Calculations on Si-doped polar orthorhombic (Pca2_1) ZrO2 with Si on 6.25% of cation sites, the dopants filling adjacent cation planes normal to the polar phase's c axis in turn (fully relaxed (zero stress), Zr30Si2O64 supercell, single ferroelectric domain, Voigt axes 1 ∥ long lattice vector and 3 ∥ P counted from fluorite) with DFT (r2SCAN) (remark: not checked against measurements) yield a second-order elastic constant C11 of 263 GPa, a second-order elastic constant C22 of 364 GPa, a second-order elastic constant C33 of 353 GPa, a second-order elastic constant C23 of 122 GPa, a second-order elastic constant C13 of 77 GPa and a second-order elastic constant C12 of 109 GPa.
With PBE0-D3(BJ)/SMD//B3LYP-D4, we obtain for Si–O bond cleavage in Si(OSiH3)3-OSiH3 (a cluster model of SiO2) by OH⁻ in aqueous solution (associative attack at 1 molar etchant, with 3 more water molecules included explicitly) (remark: this method missed its lab check; the change with temperature is unreliable) a common logarithm of the transition-state theory (TST) rate per bond per second in 1 molar etchant at 80 °C of 1.6.
Calculations on interstitial O paired with a H interstitial (O_i–H_i) in hexagonal La2O3 (most favourable atomic arrangement for each defect charge) with hybrid DFT (HSE06) (remark: not checked against measurements) yield a lowest diagonal component of the elastic dipole tensor in its principal axes, for charge state +1 and a Fermi level at the valence band edge (positive if it swells the crystal) of 9.2 eV, an elastic dipole tensor, middle principal component, q = +1, E_F at VBM, positive if the defect expands the lattice of 16.1 eV and a P_1 in the +1 charge state for E_F = E_v (elastic dipole principal values ordered P_1 ≥ P_2 ≥ P_3, positive for dilatation of the crystal) of 21.9 eV.
With r2SCAN molecular dynamics, we obtain for the O PKA in Si2N2O (sinoite-type, a > b > c, coordinated by 2 Si, 200-atom cell, T = 0 K, initial velocity along [-0.25 0.08 -1], 75° from a bond vector toward a neighbor, aimed to miss the Si atom 4.8 Å ahead by 0.5 Å, one run at a recoil energy of 10.9 eV) an E_kin of the PKA at 28.46 fs of 0.80 eV, an E_kin of the PKA at 43.97 fs of 0.49 eV, an E_kin of the PKA at 61.51 fs of 0.22 eV, an E_kin of the PKA at 93.09 fs of 0.20 eV, an E_kin of the PKA at 138.7 fs of 0.08 eV and an E_kin of the PKA at 208.87 fs of 0.16 eV.
Calculations on polar orthorhombic (Pca21) Hf0.5Zr0.5O2 with Ti on 12.5% of the cation sites (zero stress, one Hf14Zr14Ti4O64 special quasirandom structure (SQS)) with DFT-PBEsol (remark: not checked against measurements; uncertain, as one strain is very soft) yield a B_VRH of 174 GPa and a modulus of rigidity (Hill average) of 100 GPa.
With PBEsol ΔSCF on r2SCAN+rVV10 geometries, we obtain for a Ti atom (bonded to 4 N) of gaseous tetrakis(dimethylamido)titanium (Ti(NMe2)4) (one molecule in free space) (remark: less sure for a transition metal in a compound) a Ti 2p3/2 binding energy shift relative to Ti bonded to 4 Cl in gas-phase TiCl4 of -4.25 eV.
Calculations on the reaction HCOOH → O2CH* + H* (by O-H scission) on clean (110) surface of molybdenum (in-plane cell area 1.12 nm², pressure of the gas 10 Pa) with transition-state theory on r2SCAN+rVV10 (remark: this method missed its lab check on sticking probabilities; with estimated vibrations) yield a log10 of the net rate per site in s⁻¹ at 150 °C, ignoring competing reactions of 4.6, a log10 of the net rate per site in s⁻¹ at 250 °C, ignoring competing reactions of 4.5, a log10 of the net rate per site in s⁻¹ at 350 °C, ignoring competing reactions of 4.5 and a log10 of the net rate per site in s⁻¹ at 450 °C, ignoring competing reactions of 4.5.
With HSE06-D3(BJ)//r2SCAN+rVV10, we obtain for HfCl4 adsorbed on a full inhibitor layer of butanethiol (bound by BuSH + OH* → C4H9S* + H2O; 4.1 per nm²) on amorphous MoO3 with 4.1 OH per nm² (a model of molybdenum's native oxide) (1.46 nm² cell) (remark: not checked against measurements; includes a rearrangement of the surface; one patch of a glass that a learned potential made) an energy of molecular adsorption, with negative values meaning bound of -0.43 eV.